Simulation summary

r2SCAN meta-GGA gives W (bcc) sigma-5 (210)[001] symmetric tilt boundary containing Cu (one solute atom per 0.90 nm²) (remark: not checked against measurements) a FS segregation energy with the solute in its most stable site on either fracture surface, substitutional site in bulk W as zero (negative = bound) of -2.46 eV.